First-principles data

| compound | case | theory | remark | IR intensity per cell summed over both in-plane directions [km/mol] |
|---|---|---|---|---|
| (101) surface of α-cristobalite SiO2 with 4.9 Q³ silanols/nm² | band of the skeletal bend at C bonded to three C and Hf (3 modes per cell) at the reacting site after the step O-H* + Hf(MeCp)2Me(OMe) → O-Hf(MeCp)2(OMe)* + CH4, 1.6 nm² supercell | PBEsol | not checked against measurements; another conformer than in r2SCAN+rVV10; the product may have lower forms; rough, from few k-points | 8.6 |
| hydroxylated α-Al2O3(0001) surface with 15.3 bridging OH groups per nm² | band of the antisymmetric C-H stretch of CH3 bonded to Al (10 modes per cell) at the reacting site after the step O-SiMe3* + Al2Me6 → O-Al2Me5* + SiMe4 (earlier: SiMe3(NMe2) binds at O-H and loses NMe2 as HNMe2), 1.4 nm² supercell | PBEsol | not checked against measurements; the product may have lower forms; rough, from few k-points | 130 |